First-principles data

LiTaWO6 (R3) by r2SCAN, of the electrons alone, at long wavelengths → birefringence 0.023, refractive index 2.260
SnCdCu4 (P63mc, No. 186) by G0W0@r2SCAN → lifetime of electrons at 2 eV by G0W0 17.7 fs, inelastic mean free path of electrons at 2 eV by G0W0 14.9 nm, inelastic mean free path of electrons at 5 eV by G0W0 3.5 nm, lifetime of holes at 2 eV by G0W0 23.2 fs, inelastic mean free path of holes at 2 eV by G0W0 3.9 nm
TaSnInO6 (P42nm, No. 102), temperature: 300 by r2SCAN → lattice thermal conductivity in its best direction at 300 K by the Boltzmann equation in r2SCAN 17.26 W/(m K), mean lattice thermal conductivity with one isotope of each element at 300 K by the Boltzmann equation in r2SCAN 16.83 W/(m K), share of the heat-carrying phonons' scattering that is by four-phonon collisions at 300 K by the Boltzmann equation in r2SCAN 4.3 %, free path beyond which half of the heat is carried at 300 K by the Boltzmann equation in r2SCAN 64.0 nm, lattice thermal conductivity along a at 300 K by the Boltzmann equation in r2SCAN 16.42 W/(m K), lattice thermal conductivity along b at 300 K by the Boltzmann equation in r2SCAN 16.42 W/(m K)
Al2SiO5 (Cmc21) by r2SCAN → formation energy -3.14 eV/atom [experimental value: Al2SiO5 (phase not stated): formation enthalpy -2590.3 kJ/mol (298 K)]
CsNaY2InO2F9 (Amm2, No. 38), (111) face by r2SCAN+rVV10 → surface energy 0.73 J/m2
W2HfN4 (Pnnm, No. 58) by HSE06 → computed band gap 0.00 eV
CrSrF5 (C2/c, No. 15) by r2SCAN+U → volume 15.7 Å³/atom
Al2Fe3B2 (P2/m, No. 10), double counting: fixed, bands: r2scan, kelvin: 600 by r2SCAN+DMFT at 600 K with a fixed double counting, paramagnetic, with an assumed rate for phonons → resistivity at 600 K by DMFT 205 μΩ cm
Ag2SiTe2Se (Cmc21) by HSE06 → computed least direct gap 1.45 eV
CdPbSiS4 (Ama2, No. 40) by r2SCAN+rVV10 → lattice thermal conductivity along a at 300 K by the Boltzmann equation in r2SCAN 0.49 W/(m K), lattice thermal conductivity along b at 300 K by the Boltzmann equation in r2SCAN 0.56 W/(m K), lattice thermal conductivity along c at 300 K by the Boltzmann equation in r2SCAN 0.69 W/(m K), free path beyond which half of the heat is carried at 300 K by the Boltzmann equation in r2SCAN 13.6 nm, mean lattice thermal conductivity with one isotope of each element at 300 K by the Boltzmann equation in r2SCAN 0.58 W/(m K), share of the heat-carrying phonons' scattering that is by four-phonon collisions at 300 K by the Boltzmann equation in r2SCAN 21.9 %
IrZnGa (Fdd2), (110) surface by r2SCAN → surface energy 1.61 J/m2
CrScSrO4 (Pnma, No. 62) by r2SCAN (remark: the magnetic order is undecided) → magnetic moment 0.43 μB/atom
Ga2Zn9Na (I41/amd, No. 141) by r2SCAN → magnetic moment 0.00 μB/atom
Li12B2P3O4(PO4)3 (P21), (001) surface by r2SCAN+rVV10 → surface energy 0.27 J/m2
Nb2MgN3 (P63/mcm, No. 193) by PBEsol → bulk modulus 279 GPa
MgCs2GeTe4 (C2/c, No. 15) by r2SCAN+rVV10 → volume 40.9 Å³/atom